With DFT-PBEsol, we obtain for Y5ZrN6 in #12 a Debye temperature ΘD from the average sound velocity of 647.7 K.

With DFT-PBEsol, we obtain for LaAg2Zn in #166 a Debye temperature ΘD from the average sound velocity of 212.8 K.

Calculations on Ba2PdSe in #166 with DFT-PBEsol yield a Debye temperature ΘD from the average sound velocity of 182.2 K.

Calculations on LuCoH3 in #63 with DFT-PBEsol yield a Debye temperature ΘD from the average sound velocity of 451.2 K.

With MACE-MPA-0+D3(BJ) (machine-learned potential), we obtain for Cs2HgTe2 in #72 a Debye temperature ΘD from the average sound velocity of 105.6 K.

With DFT-r2SCAN, we obtain for SrPdIn4 in #63 a Debye temperature ΘD from the average sound velocity of 221.1 K.

Calculations on KPbBr3 in #63 with DFT-r2SCAN yield a Debye temperature ΘD from the average sound velocity of 126.9 K.

With DFT-PBEsol, we obtain for Ca2Cu2Ga in C2/c a Debye temperature ΘD from the average sound velocity of 279.4 K.

Calculations on Sc3Ga4AlAs8 in #6 with PET-OMat-S (machine-learned potential) yield a Debye temperature ΘD from the average sound velocity of 221.4 K.

With DFT-PBEsol, we obtain for PbCdSn2Se2S2 in C2/m a Debye temperature ΘD from the average sound velocity of 223.5 K.

Calculations on IrPd in Fddd with DFT-PBEsol yield a Debye temperature ΘD from the average sound velocity of 379.0 K.

With DFT-PBEsol, we obtain for CsLiCdTe2 in I-4m2 a Debye temperature ΘD from the average sound velocity of 160.3 K.

Calculations on Ca2Pd5PtAl4 in #65 with DFT-PBEsol yield a Debye temperature ΘD from the average sound velocity of 375.4 K.

With PET-MAD-S 1.6 (machine-learned potential), we obtain for Pd2Pb in Pnma a Debye temperature ΘD from the average sound velocity of 154.1 K.

Calculations on Pb3Se2S in #63 with DFT-r2SCAN yield a Debye temperature ΘD from the average sound velocity of 193.1 K.

With SevenNet-l3i5 (machine-learned potential), we obtain for Sr4NbSb3O14 in #8 a Debye temperature ΘD from the average sound velocity of 440.8 K.